Within r2SCAN with half a core hole, an O atom (of a hydroxyl; neighbours Ga at 1.88 Å (which has 4 O), Ga at 1.96 Å (5 O); H at 0.982 Å; 0.98 Å from the defect) at interstitial H (charge +1; as a hydroxyl; nearest metals Ga at 2.5 Å, Ga at 2.5 Å, Ga at 2.7 Å, Ga at 2.9 Å and Ga at 3.1 Å) in amorphous-phase Ga2O3 (1 eV broadening, energies calibrated against the measured ZnO peak) (remark: not checked against measurements; a learned potential made the glass) is found to have a cross section at the 1st of 4 maxima in the O K-edge NEXAFS spectrum of 0.95 Mb, an O K-edge XANES peak height (absolute cross section, 2nd of 4 peaks) of 1.26 Mb, an oxygen K-edge X-ray absorption cross section at peak 3 of 4 of 0.70 Mb and a peak absorption cross section σ_peak at the oxygen K edge (4th peak out of 4) of 0.70 Mb.
Within LAK with a full core hole on r2SCAN geometries, an O atom (neighbours Ga at 1.79 Å (which has 4 O), Ga at 1.87 Å (4 O), Ga at 2.08 Å (5 O)) in amorphous In-Ga oxide (In:Ga = 1:2) (defect-free, quenched sample 4, 1 eV broadening, energy scale calibrated to ZnO's measured peak) (remark: not checked against measurements; a learned potential made the glass) is found to have a cross section at the 1st of 4 maxima in the O K-edge NEXAFS spectrum of 0.93 Mb, an O K-edge XANES peak height (absolute cross section, 2nd of 4 peaks) of 0.88 Mb, an oxygen K-edge X-ray absorption cross section at peak 3 of 4 of 0.45 Mb and a peak absorption cross section σ_peak at the oxygen K edge (4th peak out of 4) of 0.40 Mb.
An O atom (neighbours Zn at 1.91 Å (which has 4 O), In at 2.09 Å (5 O), In at 2.10 Å (5 O); 1.72 Å from the defect) at an O vacancy (charge +2; the missing O was bonded to 3 In and 1 Zn; nearest metals Zn at 2.4 Å, In at 2.4 Å, In at 2.5 Å, In at 2.7 Å and In at 2.9 Å) in amorphous 1:3:6 indium-gallium-zinc oxide (1 eV broadening, energies calibrated against the measured ZnO peak) was studied in r2SCAN with half a core hole (remark: not checked against measurements; a learned potential made the glass; includes a lasting rearrangement of the glass), where its cross section at the 1st of 3 maxima in the O K-edge NEXAFS spectrum equals 1.29 Mb, its O K-edge XANES peak height (absolute cross section, 2nd of 3 peaks) equals 0.58 Mb and its oxygen K-edge X-ray absorption cross section at peak 3 of 3 equals 0.67 Mb.
Within r2SCAN with half a core hole, an O atom (neighbours Ga at 1.86 Å (which has 5 O), In at 2.07 Å (4 O), In at 2.16 Å (5 O); 2.78 Å from the defect) at an O vacancy (charge 0; the missing O was bonded to 3 In and 1 Ga; nearest metals Ga at 1.6 Å, In at 2.1 Å, In at 2.3 Å, In at 2.6 Å and In at 3.2 Å) in In-Ga-O in the amorphous phase (In:Ga at. ratio 1:1) (1 eV broadening, energies calibrated against the measured ZnO peak) (remark: not checked against measurements; a learned potential made the glass) is found to have a cross section at the 1st of 2 maxima in the O K-edge NEXAFS spectrum of 0.78 Mb and an O K-edge XANES peak height (absolute cross section, 2nd of 2 peaks) of 1.15 Mb.
An O atom (neighbours Zn at 1.91 Å (which has 4 O), In at 2.09 Å (5 O), In at 2.11 Å (5 O); 2.46 Å from the defect) at an O vacancy (charge 0; the missing O was bonded to 2 In and 1 Ga; nearest metals Ga at 1.5 Å, In at 1.7 Å, In at 2.5 Å, Ga at 2.8 Å and Zn at 3.1 Å) in amorphous 2:3:1 indium-gallium-zinc oxide (1 eV broadening, energies calibrated against the measured ZnO peak) was studied in r2SCAN with a full core hole (remark: not checked against measurements; a learned potential made the glass), where its cross section at the 1st of 5 maxima in the O K-edge NEXAFS spectrum equals 1.10 Mb, its O K-edge XANES peak height (absolute cross section, 2nd of 5 peaks) equals 0.66 Mb, its oxygen K-edge X-ray absorption cross section at peak 3 of 5 equals 0.52 Mb, its peak absorption cross section σ_peak at the oxygen K edge (4th peak out of 5) equals 0.41 Mb and its peak absorption cross section σ_peak at the oxygen K edge (5th peak out of 5) equals 0.50 Mb.
Within r2SCAN with a full core hole, an O atom (of a hydroxyl; neighbours Ga at 1.92 Å (which has 5 O), In at 2.18 Å (5 O); H at 0.980 Å; 0.98 Å from the defect) at interstitial H (charge +1; as a hydroxyl; nearest metals Ga at 2.5 Å, In at 2.6 Å, Zn at 2.7 Å, Ga at 2.9 Å and Ga at 3.3 Å) in amorphous 1:3:2 indium-gallium-zinc oxide (1 eV broadening, energies calibrated against the measured ZnO peak) (remark: not checked against measurements; a learned potential made the glass) is found to have a cross section at the 1st of 3 maxima in the O K-edge NEXAFS spectrum of 1.28 Mb, an O K-edge XANES peak height (absolute cross section, 2nd of 3 peaks) of 0.92 Mb and an oxygen K-edge X-ray absorption cross section at peak 3 of 3 of 0.49 Mb.
Within r2SCAN with a full core hole, an O atom (neighbours Zn at 1.88 Å (which has 3 O), Zn at 1.95 Å (4 O), In at 2.10 Å (5 O)) in In-Zn-O in the amorphous phase (In:Zn at. ratio 1:3) (pristine structure from quench run 6, 1 eV line broadening, absolute energy scale set by the measured peak of ZnO) (remark: not checked against measurements; a learned potential made the glass) is found to have a cross section at the 1st of 4 maxima in the O K-edge NEXAFS spectrum of 0.77 Mb, an O K-edge XANES peak height (absolute cross section, 2nd of 4 peaks) of 0.82 Mb, an oxygen K-edge X-ray absorption cross section at peak 3 of 4 of 0.88 Mb and a peak absorption cross section σ_peak at the oxygen K edge (4th peak out of 4) of 0.48 Mb.
An O atom (of a hydroxyl; neighbours Zn at 2.03 Å (which has 4 O), In at 2.16 Å (5 O), In at 2.41 Å (6 O); H at 1.019 Å; 1.02 Å from the defect) at interstitial H (charge +1; as a hydroxyl; nearest metals Zn at 2.4 Å, Zn at 2.4 Å, In at 2.7 Å, In at 2.8 Å and In at 2.8 Å) in amorphous 2:1:3 indium-gallium-zinc oxide (1 eV broadening, energies calibrated against the measured ZnO peak) was studied in r2SCAN with half a core hole (remark: not checked against measurements; a learned potential made the glass), where its cross section at the 1st of 2 maxima in the O K-edge NEXAFS spectrum equals 0.75 Mb and its O K-edge XANES peak height (absolute cross section, 2nd of 2 peaks) equals 1.79 Mb.
An O atom (neighbours Ga at 1.91 Å (which has 4 O), Ga at 1.91 Å (4 O), In at 2.33 Å (5 O), In at 2.42 Å (6 O)) in low-density amorphous InGaZnO4 (5.24 g/cm³) (pristine structure from quench run 5, 1 eV line broadening, absolute energy scale set by the measured peak of ZnO) was studied in r2SCAN with half a core hole (remark: not checked against measurements; a learned potential made the glass), where its cross section at the 1st of 2 maxima in the O K-edge NEXAFS spectrum equals 1.05 Mb and its O K-edge XANES peak height (absolute cross section, 2nd of 2 peaks) equals 1.05 Mb.
An O atom (of a hydroxyl; neighbours Ga at 1.87 Å (which has 5 O), In at 2.19 Å (6 O); H at 1.040 Å; 1.04 Å from the defect) at interstitial H (charge +1; as a hydroxyl; nearest metals Ga at 2.3 Å, Ga at 2.5 Å, In at 2.5 Å, Ga at 2.6 Å and Ga at 3.0 Å) in In-Ga-O in the amorphous phase (In:Ga at. ratio 1:5) (1 eV broadening, energies calibrated against the measured ZnO peak) was studied in r2SCAN with half a core hole (remark: not checked against measurements; a learned potential made the glass), where its cross section at the 1st of 4 maxima in the O K-edge NEXAFS spectrum equals 0.89 Mb, its O K-edge XANES peak height (absolute cross section, 2nd of 4 peaks) equals 0.87 Mb, its oxygen K-edge X-ray absorption cross section at peak 3 of 4 equals 1.32 Mb and its peak absorption cross section σ_peak at the oxygen K edge (4th peak out of 4) equals 0.71 Mb.
An O atom (neighbours Zn at 1.90 Å (which has 4 O), Zn at 1.98 Å (4 O), Zn at 2.22 Å (4 O), In at 2.32 Å (6 O)) in In-Zn-O in the amorphous phase (In:Zn at. ratio 1:2) (pristine structure from quench run 7, 1 eV line broadening, absolute energy scale set by the measured peak of ZnO) was studied in r2SCAN with half a core hole (remark: not checked against measurements; a learned potential made the glass), where its cross section at the 1st of 3 maxima in the O K-edge NEXAFS spectrum equals 1.32 Mb, its O K-edge XANES peak height (absolute cross section, 2nd of 3 peaks) equals 0.75 Mb and its oxygen K-edge X-ray absorption cross section at peak 3 of 3 equals 0.54 Mb.
Within r2SCAN with half a core hole, an O atom (neighbours Zn at 1.95 Å (which has 4 O), In at 2.09 Å (6 O), In at 2.11 Å (6 O)) in In-Zn-O in the amorphous phase (In:Zn at. ratio 2:1) (pristine structure from quench run 2, 1 eV line broadening, absolute energy scale set by the measured peak of ZnO) (remark: not checked against measurements; a learned potential made the glass) is found to have a cross section at the 1st of 4 maxima in the O K-edge NEXAFS spectrum of 0.94 Mb, an O K-edge XANES peak height (absolute cross section, 2nd of 4 peaks) of 0.80 Mb, an oxygen K-edge X-ray absorption cross section at peak 3 of 4 of 0.73 Mb and a peak absorption cross section σ_peak at the oxygen K edge (4th peak out of 4) of 0.51 Mb.